Simulation summary

* ordered PtSn$_{0.5}$Si$_{0.5}$ in No. 59: r2SCAN closest Pt–Si contact distance 2.45 Å, closest Pt–Sn contact distance 2.77 Å